- rhombohedral InGa5B2P8 (R3m, No. 160): DFT (r2SCAN) (remark: doubtful: the gap is so narrow that the bands may be inverted) hole mass (harmonic mean over directions) 0.355 m_e